At the DFT-r2SCAN level, recoil-free γ-ray resonance absorption by ruthenium-99 in Ba3O6Ru (space group P2_1/c) shows a Ru Mössbauer shift δ (w.r.t. Ru metal) of 0.32 mm/s, a Ru Mössbauer quadrupole coupling constant e²qQ of -0.86 mm/s, an EFG V_zz (Ru) of -11.1 ×10²¹ V/m² and an asymmetry parameter of the electric field gradient at Ru of 0.05.

At the DFT-r2SCAN level, Al2CoHf2Ir2Mg (space group P-4m2) shows a magnetization M of 0.0 Bohr magnetons per atom.

At the DFT-r2SCAN level, Nb4TaV (space group P-3m1) shows an average Ta Bader charge of -0.20 e, an average Nb Bader charge of -0.02 e and an average V Bader charge of 0.30 e.

At the DFT-r2SCAN level, WAlB4 (space group Immm) shows an interband ε_2 at 0.5 eV of 40, an interband ε_2 at 0.75 eV of 19, an interband ε_2 at 1 eV of 17, an interband ε_2 at 1.25 eV of 20, an interband ε_2 at 1.5 eV of 16 and an interband ε_2 at 2 eV of 11.

According to DFT-r2SCAN, B4Ru6YZr (space group Pmmm) has a magnetization M of 0.0 Bohr magnetons per atom.

According to r²SCAN+U, Ca2Na3O6U (space group C2/m) has a V/N of 14 Å³/atom.

At the DFT-r2SCAN level, barium magnesium tetrafluoride (space group Cmc2_1) shows an average Ba Bader charge of 1.74 e, an average Mg Bader charge of 1.79 e and an average F Bader charge of -0.88 e.

According to DFT-r2SCAN, Al2Pd4Sc3 (space group P-3m1) has an elastic stiffness C11 of 178 GPa, an elastic stiffness C12 of 104 GPa, an elastic stiffness C13 of 71.8 GPa, an elastic stiffness C33 of 206 GPa, an elastic stiffness C44 of 29.4 GPa and an elastic stiffness C14 of -8.6 GPa.